Computed values

r2SCAN+rVV10 run on potassium dodecahydrododecaborate [Fm-3] finished: total magnetic moment per atom = 0.0 μB per atom
DFT-PBE run on BaMgSn5 [Cc] finished: total magnetic moment per atom = 0.0 μB per atom
DFT-PBE run on HfIr2Pt [P4/mmm] finished: total magnetic moment per atom = 0.0 μB per atom
DFT-r2SCAN run on Mn2BeGa [Fm-3m] finished: total magnetic moment per atom = 1.7 μB per atom
r2SCAN+rVV10 run on K2PtZn [P-3m1] finished: total magnetic moment per atom = 0.0 μB per atom
DFT-HSE06 run on RaBaZrPoO6 [R3] finished: total magnetic moment per atom = 0.0 μB per atom
r2SCAN+D4 run on Bi3Al2Te3I2Br7 [Cm] finished: total magnetic moment per atom = 0.0 μB per atom
DFT-r2SCAN run on LiIrSi [P4/nmm] finished: total magnetic moment per atom = 0.0 μB per atom
r2SCAN+rVV10 run on LiMgAs [F-43m] finished: total magnetic moment per atom = 0.0 μB per atom
r2SCAN+rVV10 run on RbNa5Bi2 [P3m1] finished: total magnetic moment per atom = 0.0 μB per atom
DFT-r2SCAN run on KMoS2 [P2/c] finished: total magnetic moment per atom = 0.0 μB per atom
DFT-PBE run on HgCrO4 [Cmcm] finished: total magnetic moment per atom = 0.0 μB per atom